Task: estimate the DFT-PBE result for EuSrSeTe [R3m, rhombohedral].
Answer: energy of formation -1.86 eV per atom

Q: What does DFT-PBE give for ordered GaP$_{0.75}$Sb$_{0.25}$ [Cm, monoclinic]?
A: The energy of formation is -0.31 eV per atom.